Calculated properties

According to DFT (r2SCAN), InNi2Ho4Ge4 in C2/m has an elastic constant (C46) of 6.1 GPa.

According to DFT (r2SCAN), Zr3Co2Ge4 in C2/m has an elastic constant (C11) of 211 GPa, an elastic constant (C12) of 123 GPa, an elastic constant (C13) of 74.4 GPa, an elastic constant (C22) of 244 GPa, an elastic constant (C23) of 76.4 GPa and an elastic constant (C33) of 298 GPa.